Computed values

At the r2SCAN meta-GGA level, PrNdO2Cl2 [P4mm] shows an ab-plane effective electron mass of 0.46 m_e and a m_e*[001] of 0.71 m_e.
At the r2SCAN meta-GGA level, Na2ZnTi3O8 [R3m] shows an ab-plane effective electron mass of 1.5 m_e and a m_e*[001] of 10 m_e.